Simulation summary

r²SCAN predicts that Ir$_{5}$FeHf$_{2}$B$_{2}$ (P4/mbm, No. 127) has a net moment of 0.38 μB per atom.
r²SCAN predicts that BeCaSiO$_{4}$ (P1, No. 1) has an energy of formation of -3.19 eV per atom.
r²SCAN gives FeHfSi (P$\bar{6}$2m, No. 189) a largest atomic moment of 2.08 μB, a magnetisation of 0.00 T, a size of the spin polarisation at Fermi level of 0.0 % and a lead of parallel spins over the best other order of -119 meV per magnetic atom.
r²SCAN+U+rVV10 gives MnSiTeO$_{6}$ (P312, No. 149) a volume of 10.7 Å³ per atom.
r²SCAN+U gives MnCrO$_{5}$P (C2/c, No. 15) a net moment of 0.25 μB per atom.
r²SCAN gives Al$_{3}$Er$_{2}$Si$_{2}$ (C2/m, No. 12) a density of 6.05 g/cm³, an energy above competing phases of -5 meV/atom and a states at Fermi level of 0.27 per eV per atom.
r²SCAN gives OsNi$_{2}$Re (Pmmn, No. 59) an energy of formation of 0.05 eV per atom.
r²SCAN+U gives V$_{2}$Ag$_{6}$F$_{9}$ (P1, No. 1) a net moment of 0.23 μB per atom.